Q: What does HSE06 give for Ge on Al's site next to Zn on Al's site in alpha-Al2O3 (R-3c) (charge +1, spin 1/2, about C1 symmetry, nucleus: O with 3 Al at 1.87 to 1.94 Å and 1 Zn at 2.08 Å, 2.58 Å from the atom with the most spin)?
A: The PAW-sphere p spin population of the atom is 0.185 electrons.